* bare Si0.5Ge0.5(100), with buckled dimers (p(2×2)), etch step NF3(g) → F (on 1 Si) + NF2 (on 1 Ge) (NF3 breaking its N-F bond), 1.22 nm² cell: transition-state theory on RPBE//r2SCAN+rVV10 (remark: not checked against measurements; one random arrangement of the alloy) decadic logarithm of the barrier-crossing frequency per vacant site in s⁻¹ from the gas at 1 Torr and 25 °C -3.8, decadic logarithm of the barrier-crossing frequency per vacant site in s⁻¹ from the gas at 1 Torr and 250 °C -1.1, decadic logarithm of the barrier-crossing frequency per vacant site in s⁻¹ from the gas at 1 Torr and 600 °C 0.6
* (110)-oriented silicon in which every top surface atom carries one H atom, etch step H2O2(g) → H2O (near the surface, with no covalent bond to it) + O (on the site's own Si and its neighbour Si), with the surface's Si-Si (the named bond) parted (the first reaction of H2O2 near the Si-Si chain bond of (*Si)(*SiH)Si(OH)2; once the site has reacted with 1 H2O), simulation box with 1.25 nm² in-plane area: transition-state theory on r2SCAN+rVV10 (remark: this method missed its lab check on barriers; another bond may react more easily) decadic logarithm of the barrier-crossing frequency per vacant site in s⁻¹ from the gas at 1 Torr and 25 °C -0.1, decadic logarithm of the barrier-crossing frequency per vacant site in s⁻¹ from the gas at 1 Torr and 250 °C 0.6, decadic logarithm of the barrier-crossing frequency per vacant site in s⁻¹ from the gas at 1 Torr and 600 °C 1.2, common logarithm of the rate coefficient in s⁻¹ for crossing the barrier from the adsorbed state at 25 °C 1.6, common logarithm of the rate coefficient in s⁻¹ for crossing the barrier from the adsorbed state at 250 °C 6.3, common logarithm of the rate coefficient in s⁻¹ for crossing the barrier from the adsorbed state at 600 °C 8.8
* hydroxylated m-HfO2(001) surface with 7.6 nm⁻² of bridging OH, reaction O-TaCl4* + H2O → O-TaCl3(OH)* + HCl (co-reactant's ligand exchange; following O-H* + TaCl5 → O-TaCl4* + HCl; the grafted Ta is bonded to two O of the surface), simulation box cross-sectional area: 1.06 nm2: transition-state theory on rev-vdW-DF2//r2SCAN+rVV10 (remark: r2SCAN+rVV10 missed its lab check on barriers; a higher saddle may lie on the way; the barrier may be largely the molecule's release from another site; the products lie above the transition state) log10 of the number of barrier crossings per second per free site from the gas at 1 Torr and 300 °C 2.7, log10 of the number of barrier crossings per second per free site from the gas at 1 Torr and 400 °C 2.9, common logarithm of the rate coefficient in s⁻¹ for reaction from the adsorbed state at T = 100 °C -0.8, common logarithm of the rate coefficient in s⁻¹ for reaction from the adsorbed state at T = 200 °C 2.4, common logarithm of the rate coefficient in s⁻¹ for reaction from the adsorbed state at T = 300 °C 4.5, common logarithm of the rate coefficient in s⁻¹ for reaction from the adsorbed state at T = 400 °C 6.0
* amorphous SiO2 with an areal OH density of 4.1 groups/nm², reaction O-Si(OMe)3* + H2O → O-Si(OH)(OMe)2* + MeOH (co-reactant's ligand exchange; following O-H* + Si(OMe)4 → O-Si(OMe)3* + MeOH; the grafted Si is bonded to one O of the surface), slab model with a 1.45 nm² lateral cell: transition-state theory on HSE06-D3(BJ)//r2SCAN+rVV10 (remark: r2SCAN+rVV10 missed its lab check on barriers; a higher saddle may lie on the way; one patch of a glass that a learned potential made) log10 of the number of barrier crossings per second per free site from the gas at 1 Torr, 100 °C -7.3, log10 of the number of barrier crossings per second per free site from the gas at 1 Torr, 200 °C -5.6, log10 of the number of barrier crossings per second per free site from the gas at 1 Torr, 300 °C -4.5, log10 of the number of barrier crossings per second per free site from the gas at 1 Torr, 400 °C -3.7, log10 of the rate coefficient in s⁻¹ for crossing the barrier out of the adsorbed state at 100 °C -2.5, log10 of the rate coefficient in s⁻¹ for crossing the barrier out of the adsorbed state at 200 °C 0.3
* clean InAs(111)B-(2×2) surface, reaction Sb(CH3)3(g) → Sb(CH3)2* + CH3* (dissociative adsorption) at two atoms of one trimer (bare As and bare As), slab model with a 1.92 nm² lateral cell: transition-state theory on HSE06-D3(BJ)//r2SCAN+rVV10 (remark: r2SCAN+rVV10 missed its lab check on barriers) log10 of the number of barrier crossings per second per free site from the gas at 1 Torr, 400 °C -9.6, log10 of the number of barrier crossings per second per free site from the gas at 1 Torr, 550 °C -7.1, log10 of the number of barrier crossings per second per free site from the gas at 1 Torr, 700 °C -5.4, log10 of the rate coefficient in s⁻¹ for crossing the barrier out of the adsorbed state at 400 °C -4.2, log10 of the rate coefficient in s⁻¹ for crossing the barrier out of the adsorbed state at 550 °C -0.7, log10 of the rate coefficient in s⁻¹ for crossing the barrier out of the adsorbed state at 700 °C 1.8
* clean Ge(001)-2×1, reaction GeH3CH3(g) → GeH2CH3* + H* (dissociative adsorption) at neighbouring atoms of two dimers in one row (bare Ge and bare Ge), 2.56 nm² cell: transition-state theory on HSE06-D3(BJ)//r2SCAN+rVV10 (remark: r2SCAN+rVV10 missed its lab check on barriers) log10 of the number of barrier crossings per second per free site from the gas at 1 Torr, 300 °C 0.5, log10 of the number of barrier crossings per second per free site from the gas at 1 Torr, 400 °C 0.7, log10 of the number of barrier crossings per second per free site from the gas at 1 Torr, 500 °C 0.8, log10 of the rate coefficient in s⁻¹ for crossing the barrier out of the adsorbed state at 300 °C 5.8, log10 of the rate coefficient in s⁻¹ for crossing the barrier out of the adsorbed state at 400 °C 6.8, log10 of the rate coefficient in s⁻¹ for crossing the barrier out of the adsorbed state at 500 °C 7.5
* β-Si3N4(0001) with F and NH coverages of 6.0 and 6.0 nm⁻², etch step (*N)SiF3 + H(g) → *N• + SiHF3(g) (H• breaking the last Si-N back bond, from the Si side; once the site has reacted with 2 HF), simulation box with 1.50 nm² in-plane area: transition-state theory on RPBE//r2SCAN+rVV10 (remark: r2SCAN+rVV10 missed its lab check on barriers; a lower path may exist; semilocal DFT tends to lower or remove radicals' barriers) decadic logarithm of the barrier-crossing frequency per vacant site in s⁻¹ from the gas at 1 Torr and 25 °C -5.2, decadic logarithm of the barrier-crossing frequency per vacant site in s⁻¹ from the gas at 1 Torr and 250 °C -1.0, decadic logarithm of the barrier-crossing frequency per vacant site in s⁻¹ from the gas at 1 Torr and 600 °C 1.3
* otherwise hydrogen-terminated Ge(001) 2x1 surface, reaction SiHCl3(g) → SiCl3* + H* (dissociative adsorption; SiCl3 goes to the Sn atom and H to the Ge atom) at the two atoms of one dimer (bare Ge and bare Sn), slab model with a 2.56 nm² lateral cell: transition-state theory on rev-vdW-DF2//r2SCAN+rVV10 (remark: r2SCAN+rVV10 missed its lab check on barriers) log10 of the number of barrier crossings per second per free site from the gas at 1 Torr, 300 °C -3.1, log10 of the number of barrier crossings per second per free site from the gas at 1 Torr, 400 °C -2.4, log10 of the number of barrier crossings per second per free site from the gas at 1 Torr, 500 °C -1.9, log10 of the rate coefficient in s⁻¹ for crossing the barrier out of the adsorbed state at 300 °C 4.8, log10 of the rate coefficient in s⁻¹ for crossing the barrier out of the adsorbed state at 400 °C 5.9, log10 of the rate coefficient in s⁻¹ for crossing the barrier out of the adsorbed state at 500 °C 6.6